optB88-vdW run on NbCo2Ti (Fm-3m, No. 225) finished: formation energy = -0.23 eV per atom
PBEsol run on CdHg3Zn2S6 (P3m1) (remark: doubtful: the gap is so narrow that the bands may be inverted) finished: electron effective mass = 0.04 electron masses
r²SCAN run on MgZn2Se3 (Cmc2_1, No. 36) finished: static dielectric constant = 8.4
r²SCAN run on Ta2Mo3Ni (R-3m, No. 166) finished: formation energy = 0.01 eV per atom